Formula  Case  Functional  Remark  Result
amorphous In-Ga-Zn-O (In:Ga:Zn = 3:1:2)  Zn atom (bonded to 4 O; 3.67 Å from the defect) at interstitial H (charge -1; as a hydroxyl; nearest metals Zn at 2.4 Å, Zn at 2.4 Å, Zn at 2.5 Å, In at 2.8 Å and In at 2.9 Å)  r²SCAN  such values missed their lab check; a learned potential made the glass; metals trap two of the electrons, and in HSE06 such forms are almost never as stable as charge +1; the sign means little, as η is near 1  quadrupole coupling C_Q of ⁶⁷Zn -9.0 MHz; field-gradient asymmetry η 0.94
amorphous InGaZnO₄ with a low mass density of 4.75 g cm⁻³  Zn atom (bonded to 4 O at 1.91 to 2.09 Å), defect-free, quenched sample 2  HSE06 on r2SCAN geometries  such values missed their lab check; a learned potential made the glass  quadrupole coupling C_Q of ⁶⁷Zn 14.7 MHz
amorphous indium-zinc oxide (1:1 In:Zn)  Zn atom (bonded to 4 O; 2.99 Å from the defect) at an O vacancy (charge +2; the missing O was bonded to 2 In and 2 Zn; nearest metals Zn at 2.1 Å, In at 2.3 Å, In at 2.5 Å, Zn at 3.0 Å and Zn at 3.1 Å)  r²SCAN  such values missed their lab check; a learned potential made the glass  quadrupole coupling C_Q of ⁶⁷Zn -12.9 MHz; field-gradient asymmetry η 0.26
amorphous In-Ga-Zn oxide (In:Ga:Zn = 2:1:2)  Zn atom (bonded to 4 O at 1.91 to 2.07 Å), defect-free, quenched sample 2  LAK on r2SCAN geometries  such values missed their lab check; a learned potential made the glass; the sign means little, as η is near 1  quadrupole coupling C_Q of ⁶⁷Zn 18.9 MHz
amorphous indium-zinc oxide (1:3 In:Zn)  Zn atom (bonded to 4 O; to 5 O without the defect; 3.48 Å from the defect) at an O vacancy (charge +2; the missing O was bonded to 2 In and 2 Zn; nearest metals In at 1.6 Å, Zn at 2.8 Å, In at 2.8 Å, Zn at 3.2 Å and Zn at 3.2 Å)  LAK on r2SCAN geometries  such values missed their lab check; a learned potential made the glass; includes a lasting rearrangement of the glass  quadrupole coupling C_Q of ⁶⁷Zn -15.1 MHz
amorphous In-Ga-Zn-O (In:Ga:Zn = 1:3:6)  Zn atom (bonded to 5 O; 2.38 Å from the defect) at an O vacancy holding two H (charge +2; as one H on metal and a hydroxyl; the missing O was bonded to 1 In, 1 Ga and 2 Zn; nearest metals Ga at 1.9 Å, Zn at 2.0 Å, Zn at 2.2 Å, In at 3.1 Å and Ga at 3.5 Å)  HSE06 on r2SCAN geometries  such values missed their lab check; a learned potential made the glass  quadrupole coupling C_Q of ⁶⁷Zn -18.9 MHz
amorphous In-Ga-Zn oxide (In:Ga:Zn = 5:1:3)  Zn atom (bonded to 4 O; to 5 O without the defect; 3.58 Å from the defect) at interstitial H (charge +1; as a hydroxyl; nearest metals Zn at 2.4 Å, In at 2.7 Å, Ga at 2.8 Å, In at 2.8 Å and Zn at 3.0 Å)  r²SCAN  such values missed their lab check; a learned potential made the glass  quadrupole coupling C_Q of ⁶⁷Zn 15.2 MHz; field-gradient asymmetry η 0.87
amorphous In-Ga-Zn-O (In:Ga:Zn = 1:1:4)  Zn atom (bonded to 4 O at 1.92 to 2.05 Å), defect-free, quenched sample 2  r²SCAN  such values missed their lab check; a learned potential made the glass  quadrupole coupling C_Q of ⁶⁷Zn -17.9 MHz; field-gradient asymmetry η 0.46
amorphous In-Ga-Zn-O (In:Ga:Zn = 5:1:6)  Zn atom (bonded to 4 O; 2.50 Å from the defect) at interstitial H (charge -1; as a hydroxyl; nearest metals Zn at 2.3 Å, Zn at 2.3 Å, Zn at 2.5 Å, In at 2.6 Å and Ga at 2.7 Å)  HSE06 on r2SCAN geometries  such values missed their lab check; a learned potential made the glass; it may ionize in a larger cell; metals trap two of the electrons, and in HSE06 such forms are almost never as stable as charge +1; includes a lasting rearrangement of the glass  quadrupole coupling C_Q of ⁶⁷Zn -22.8 MHz
amorphous In-Ga-Zn-O (In:Ga:Zn = 2:1:3)  Zn atom (bonded to 4 O at 1.91 to 2.08 Å), defect-free, quenched sample 1  r²SCAN  such values missed their lab check; a learned potential made the glass  quadrupole coupling C_Q of ⁶⁷Zn -17.9 MHz; field-gradient asymmetry η 0.61
amorphous In-Zn oxide (In:Zn = 1:5)  Zn atom (bonded to 4 O; 3.11 Å from the defect) at an O vacancy holding one H (charge +1; as H on metal; the missing O was bonded to 4 Zn; nearest metals Zn at 1.8 Å, Zn at 1.8 Å, Zn at 2.4 Å, Zn at 2.9 Å and Zn at 3.1 Å)  r²SCAN  such values missed their lab check; a learned potential made the glass  quadrupole coupling C_Q of ⁶⁷Zn 12.0 MHz; field-gradient asymmetry η 0.75
amorphous gallium-zinc oxide (1:5 Ga:Zn)  Zn atom (bonded to 3 O and 1 H; to 4 O without the defect; 1.78 Å from the defect) at an O vacancy holding one H (charge -1; as H on metal; the missing O was bonded to 1 Ga and 3 Zn; nearest metals Zn at 1.4 Å, Zn at 1.9 Å, Zn at 2.0 Å, Ga at 2.3 Å and Zn at 3.3 Å)  HSE06 on r2SCAN geometries  such values missed their lab check; a learned potential made the glass; it may ionize in a larger cell; metals trap two of the electrons, and in HSE06 such forms are almost never as stable as charge +1  quadrupole coupling C_Q of ⁶⁷Zn 19.1 MHz
amorphous gallium-zinc oxide (1:1 Ga:Zn)  Zn atom (bonded to 5 O; 3.91 Å from the defect) at an O vacancy holding one H (charge -1; as H on metal; the missing O was bonded to 2 Ga and 2 Zn; nearest metals Ga at 1.5 Å, Ga at 1.6 Å, Zn at 1.9 Å, Zn at 2.4 Å and Zn at 2.9 Å)  LAK on r2SCAN geometries  such values missed their lab check; a learned potential made the glass; metals trap two of the electrons, and in HSE06 such forms are almost never as stable as charge +1; the sign means little, as η is near 1  quadrupole coupling C_Q of ⁶⁷Zn -14.2 MHz
amorphous In-Ga-Zn-O (In:Ga:Zn = 1:3:2)  Zn atom (bonded to 5 O; 2.73 Å from the defect) at an O vacancy holding one H (charge -1; as H on metal; the missing O was bonded to 1 In and 3 Ga; nearest metals Ga at 1.8 Å, Ga at 2.2 Å, In at 2.2 Å, Ga at 2.4 Å and Ga at 3.0 Å)  HSE06 on r2SCAN geometries  such values missed their lab check; a learned potential made the glass; metals trap two of the electrons, and in HSE06 such forms are almost never as stable as charge +1; includes a lasting rearrangement of the glass  quadrupole coupling C_Q of ⁶⁷Zn -20.9 MHz
amorphous In-Ga-Zn-O (In:Ga:Zn = 4:2:3)  Zn atom (bonded to 4 O; 2.84 Å from the defect) at interstitial H (charge -1; as a hydroxyl; nearest metals In at 2.3 Å, Zn at 2.5 Å, In at 2.6 Å, Zn at 2.8 Å and In at 2.9 Å)  r²SCAN  such values missed their lab check; a learned potential made the glass; metals trap two of the electrons, and in HSE06 such forms are almost never as stable as charge +1; includes a lasting rearrangement of the glass  quadrupole coupling C_Q of ⁶⁷Zn 28.6 MHz; field-gradient asymmetry η 0.66
amorphous In-Ga-Zn-O (In:Ga:Zn = 1:4:1)  Zn atom (bonded to 5 O; 3.84 Å from the defect) at an O vacancy holding one H (charge -1; as H on metal; the missing O was bonded to 1 In and 2 Ga; nearest metals Ga at 1.5 Å, In at 1.6 Å, Ga at 2.3 Å, Ga at 3.3 Å and Zn at 3.6 Å)  LAK on r2SCAN geometries  such values missed their lab check; a learned potential made the glass; metals trap two of the electrons, and in HSE06 such forms are almost never as stable as charge +1  quadrupole coupling C_Q of ⁶⁷Zn -17.0 MHz
amorphous gallium-zinc oxide (5:1 Ga:Zn)  Zn atom (bonded to 4 O; 2.64 Å from the defect) at interstitial H (charge +1; as a hydroxyl; nearest metals Ga at 2.5 Å, Ga at 2.5 Å, Zn at 2.6 Å, Zn at 2.9 Å and Ga at 3.1 Å)  LAK on r2SCAN geometries  such values missed their lab check; a learned potential made the glass  quadrupole coupling C_Q of ⁶⁷Zn -17.4 MHz